Simulation summary

- Fd-3m ZnGa2O4(100) with a Pm-3m VTc(100) overlayer, lattice match 2: r²SCAN+rVV10 minimum interfacial distance 1.86 Å, potential step due to the interface dipole -1.70 eV